r2SCAN+D3(BJ)-ATM run on orthorhombic barium zincate in Pnma, orthorhombic, N at the O position (3-fold site), 1 of 16 replaced finished: net spin moment of the cell = 1 μB, largest spin moment on one atom = 0.588 μB
GGA-PBEsol run on rhombohedral ordered W0.875Mo0.125 in R-3m, rhombohedral, neutral N interstitial defect, 32-atom supercell, W-rich conditions finished: formation energy = 1.00 eV